Within rev-vdW-DF2, S substituting for one Si atom at a depth of 3.0 Å in Co/Si-terminated CoSi(100) (remark: this method missed its lab check on pure metals) is found to have a segregation energy ΔE_seg referenced to a like site 4.4 Å beneath the surface (negative values favour this site) of -0.21 eV. Within PBE0-D3(BJ)//ωB97X-D3(BJ), the gas-phase dissociative electron attachment e⁻ + VO(NH2)2 → VO(NH2) + NH2⁻ (remark: not checked against measurements) is found to have a thermodynamic threshold energy at 0 K of 3.45 eV. nitrogen vacancy near the Si₃N₄/Si(001) interface (0.2 Å into the amorphous Si3N4 from interface 2, at a site bonded to 3 Si) was studied in HISS (remark: one site in one model; a nearby site is lower; a lower state of another sort isn't counted; the same calculation in HSE06 missed its lab check), where its (+3/+1) charge transition level above the Si VBM equals 0.17 eV and its (+1/0) charge transition level above the Si VBM equals 0.84 eV. Within ωB97M-V//ωB97X-D3(BJ), gaseous MoH(CO)2 (name: dicarbonylhydridomolybdenum) (remark: not checked against measurements; a ground state's spin is unsure) is found to have an adiabatic ionization potential of 7.27 eV, an adiabatic electron affinity of 1.52 eV and a negative-ion vertical detachment energy of 2.52 eV.